{"compound": "amorphous phase of Zn2SiO4", "system": "reaction Si-O + CH3OH → Si-OCH3 + H-O of one molecule with one Si-O bond, product, representative 1.65 Å bond, attacked Si with 4 O neighbours, leaving O with 1 Si + 2 Zn neighbours at 90° and 161° to the bond", "method": "r2SCAN+rVV10", "remark": "a learned potential made the glass; other bonds change too; the attacked bond doesn't fully break", "Si–O distance for the scissile bond (attacked to departing atom) [angstrom]": 1.81, "separation between the Si under attack and the incoming molecule's O [angstrom]": 1.79, "interatomic distance between the reacting molecule's O and the migrating H [angstrom]": 2.65, "interatomic distance between the departing O and the migrating H [angstrom]": 1.01}
{"compound": "amorphous SiO2 network averaging 1/6 OH group per Si atom (model stoichiometry Si36O75H6)", "system": "reaction Si-O + CH3OH → Si-OCH3 + H-O of one molecule with one Si-O bond, in the cleavage product of an individual 1.63 Å Si–O bond chosen for a low-lying transition state, target Si bearing 4 O, departing O shared by 2 Si, bridging angle 136°", "method": "r2SCAN+rVV10", "remark": "the glass is a bond-switching model", "Si–O distance for the scissile bond (attacked to departing atom) [angstrom]": 2.49, "separation between the Si under attack and the incoming molecule's O [angstrom]": 1.60, "interatomic distance between the reacting molecule's O and the migrating H [angstrom]": 3.05, "interatomic distance between the departing O and the migrating H [angstrom]": 0.97}
{"compound": "amorphous SiO2 of ordinary density, built by bond switching", "system": "reaction Si-O + HBr → Si-Br + H-O of one molecule with one Si-O bond, at one 1.63 Å bond picked for a low product, with the attacked Si bonded to 4 O, and the leaving O to 2 Si at an angle of 133° to the bond, with the molecule beside it, before it reacts", "method": "r2SCAN+rVV10", "remark": "the glass is a bond-switching model", "Si–O distance for the scissile bond (attacked to departing atom) [angstrom]": 1.64, "separation between the Si under attack and the incoming molecule's Br [angstrom]": 4.14, "interatomic distance between the reacting molecule's Br and the migrating H [angstrom]": 1.43, "interatomic distance between the departing O and the migrating H [angstrom]": 1.99}
{"compound": "borosilicate glass with an atomic ratio B:Si = 4:15 (modeled as Si30B8O72)", "system": "reaction Si-O + NH3 → Si-NH2 + H-O of one molecule with one Si-O bond, at one 1.63 Å bond picked for a low transition state and for a low product, with the attacked Si bonded to 4 O, and the leaving O to 1 B and 1 Si at an angle of 137° to the bond, in the product", "method": "r2SCAN+rVV10", "remark": "the glass is a bond-switching model", "Si–O distance for the scissile bond (attacked to departing atom) [angstrom]": 2.99, "separation between the Si under attack and the incoming molecule's N [angstrom]": 1.72, "interatomic distance between the reacting molecule's N and the migrating H [angstrom]": 1.71, "interatomic distance between the departing O and the migrating H [angstrom]": 1.00}
{"compound": "borophosphosilicate glass with three B and two P to 14 Si (modelled as Si28B6P4O75)", "system": "reaction Si-O + H2S → Si-SH + H-O of one molecule with one Si-O bond, at one 1.62 Å bond picked as typical, with the attacked Si bonded to 4 O, and the leaving O to 2 Si at an angle of 136° to the bond, with the molecule beside it, before it reacts", "method": "r2SCAN+rVV10", "remark": "the glass is a bond-switching model", "Si–O distance for the scissile bond (attacked to departing atom) [angstrom]": 1.62, "separation between the Si under attack and the incoming molecule's S [angstrom]": 4.40, "interatomic distance between the reacting molecule's S and the migrating H [angstrom]": 1.34, "interatomic distance between the departing O and the migrating H [angstrom]": 3.19}
{"compound": "amorphous phase of Si4O5N2", "system": "reaction Si-O + H2 → Si-H + H-O of one molecule with one Si-O bond, precursor complex at one typical site, r(Si–O) = 1.63 Å, first shell of attacked Si: 2 O + 2 N, of leaving O: 2 Si, θ(Si–O–Si) = 152°", "method": "r2SCAN+rVV10", "remark": "a learned potential made the glass", "Si–O distance for the scissile bond (attacked to departing atom) [angstrom]": 1.63, "separation between the Si under attack and the incoming molecule's attacking H [angstrom]": 3.76, "r(attacking H···transferred H) [angstrom]": 0.75, "interatomic distance between the departing O and the migrating H [angstrom]": 5.40}